First-principles data

Co8TbAs2P3 [Pmmn, orthorhombic]; GGA-PBE; volume 12.7 Å³/atom
CdBrI [P-4m2, tetragonal]; PBE+D3(BJ); elastic stiffness coefficient c33 13.95 GPa; elastic stiffness coefficient c44 6.72 GPa